First-principles data

Q: What does r2SCAN meta-GGA give for nitrogen at the Σ13 (320)[001] symmetric tilt boundary of face-centered cubic Cu (one segregated atom for every 0.69 nm² of boundary) (remark: not checked against measurements)?
A: The segregation energy to the free surface from an interstitial site in bulk copper, solute left where cleavage leaves it (negative if bound) is -1.05 eV.